Computed values

α-cristobalite SiO₂ cut along the (101) plane and hydroxylated to 4.9 Q³ Si–OH groups per nm², etch step (*O)Si(OH)3 + H2O(g) → *OH + Si(OH)4(g) (H2O breaking the last Si-O back bond; once the site has reacted with 2 H2O), 1.63 nm² slab model by r2SCAN+rVV10 => Si-O distance at the transition state (a bond that the reaction forms) 1.78 Å, O-H distance at the transition state (a bond that the reaction forms) 1.45 Å, scissile O–H bond length in the transition structure 1.05 Å, scissile Si–O bond length in the transition structure 2.18 Å, lower limit on the imaginary-mode frequency νi at the saddle point 344 cm^-1